First-principles data

Calculations on CuAu-ordered GaP0.5As0.5 with PBE yield a volume of 22.4 Å³ per atom.